indium gallium oxide (amorphous, 1 In per 5 Ga), O atom (bonded to 3 Ga at 1.84 to 1.87 Å), defect-free, quenched sample 6 by HSE06 on r²SCAN geometries (remark: such values missed their lab check; a learned potential made the glass) → C_Q(¹⁷O) 5.01 MHz
cubic Sc2O3 (space group Ia-3), Ce on Sc's site, on the 8a site with 6 O neighbours at a mean 2.12 Å by HSE06 (remark: less sure for a partly filled d or f shell; the host's gap may be too narrow; not checked against measurements) → ε(+/0) − Ev 3.34 eV, Ec − ε(+/0) 2.38 eV
H-capped Si(110) (every first-layer Si bearing a single H), ordered monolayer of the alkene C14H28 (Si-H* + R-CH=CH2 → Si-CH2CH2R*, R = dodecyl) by r²SCAN+rVV10 on rev-vdW-DF2 geometries (remark: this kind of calculation missed its lab check) → most favorable packing density by energy per molecule (3.19 or 4.79) 4.79 molecules/nm²
monoclinic HfO2 (space group P21/c), Mg on Hf's site next to interstitial H, net spin 1 μB at charge -2 and 0 μB at charge -3, in a metastable form at charge -2 by DD-r²SCAN (remark: one charge is never the lowest (negative U); the pair isn't bound at some charges; the host also self-traps holes; such values missed their lab check) → vertical PL energy, valence band hole captured by the defect at q = -3 1.81 eV
monoclinic Ga2O3, carbon at the oxygen position adjacent to a hydrogen interstitial defect, on the O site with 3 Ga neighbours at a mean 1.91 Å, net spin 1 μB at charge +2 and 0 μB at charge +1, in a metastable form at charge +1 by r2SCAN (remark: it has rearranged away from the named sites; one charge is never the lowest (negative U); this method missed its lab check) → ε(2+/+) − Ev 1.13 eV, Ec − ε(2+/+) 1.89 eV
Cl loss from SiH2Cl2* to give SiH2Cl* and Cl* on the Si-terminated (10-12) facet of NbSi2 already carrying 6.5 Br adatoms per nm², 1.53 nm² cell by r²SCAN+rVV10//rev-vdW-DF2 (remark: the same calculation in rev-vdW-DF2 missed its lab check on clean surfaces' barriers; the surface itself rearranges; the layer rearranges into a higher form than its reference, and a lower one may exist; only an estimate, as no saddle converged; it binds differently on the clean surface) → TS energy shift, covered minus clean surface, gas-referenced 1.76 eV
ordered Hf0.5Zr0.5O2 (space group Cmmm), rhenium at the hafnium position by DD-RSH-CAM → zero-phonon line (ZPL) for electron capture at q = +1 3.56 eV, lattice reorganization energy λ (e⁻ capture, initial q = +1) 1.10 eV, average phonon energy for electron capture in charge state +1 85 meV, S (Huang–Rhys, lower bound) for e⁻ capture at q = +1 12.9, classical nonradiative multiphonon (NMP) barrier for electron capture in charge state +1 1.37 eV, vertical emission energy for radiative electron capture by the +1 state 2.46 eV
amorphous 1:2:1 indium-gallium-zinc oxide, O atom (bonded to 1 In and 2 Ga; 3.32 Å from the defect) at an O vacancy (charge +2; the missing O was bonded to 1 In, 2 Ga and 1 Zn; nearest metals In at 2.2 Å, Ga at 2.3 Å, Ga at 2.3 Å, Zn at 2.4 Å and Ga at 3.2 Å) by HSE06 on r²SCAN geometries (remark: such values missed their lab check; a learned potential made the glass; includes a lasting rearrangement of the glass; the sign means little, as η is near 1) → C_Q(¹⁷O) 3.92 MHz
α-quartz SiO2(0001) with a surface concentration of geminal silanols of 9.7 × 10¹⁴ cm⁻², ordered monolayer of the aminosilane C10H12F5NSi (O-H* + R-SiMe2(NMe2) → O-SiMe2R* + HNMe2, R = pentafluorophenyl), 2.44 molecules per nm², 2 per cell by optB88-vdW on rev-vdW-DF2 geometries (remark: not checked against measurements) → energy of reaction per attached molecule starting from the unfunctionalised substrate and the gas (negative if downhill) -0.87 eV
bare InAs(110), band of the antisymmetric Si-C stretch of CH3 bonded to Si (mixed with the rock of CH3 bonded to Si; one mode per cell) at the reacting site after the step SiMe3(NMe2) → SiMe3* + NMe2*, 1.6 nm² cell by PBEsol (remark: the product may have lower forms) → harmonic normal-mode frequency 669 cm⁻¹
wurtzite ZnO (space group P6_3mc), Pt(i) migration, path: the lowest for long-range travel within one plane, charge +1 by r2SCAN (remark: not checked against measurements) → diffusion barrier 0.62 eV
bare Al(111), ordered monolayer of the amine C4H11N (R-NH2 → RNH2*, R = butyl), 4.15 molecules per nm², 2 per cell by rev-vdW-DF2 (remark: not checked against measurements; a thicker slab binds a little more weakly) → energy of reaction per attached molecule starting from the unfunctionalised substrate and the gas (negative if downhill) -0.91 eV, monolayer formation energy per unit area from the uncoated surface and the gas (negative if favourable) -3.8 eV/nm²